Computed values

Calculations on a V_O center in YBiO3 (space group R3c) (in the growth that favours it most) with r2SCAN with HSE06 band edges (remark: further charges may be stable) yield a formation energy E_f of the defect with charge +2 for a Fermi level at the top of the valence band of -2.58 eV, a formation energy E_f of the defect with charge +1 for a Fermi level at the top of the valence band of 0.03 eV and a formation energy E_f of the defect with charge 0 for a Fermi level at the top of the valence band of 2.44 eV.
Calculations on Al7BN8 (space group Cm) with r2SCAN yield a B–N nearest-neighbor distance of 1.63 angstrom and an Al–N nearest-neighbor distance of 1.84 angstrom.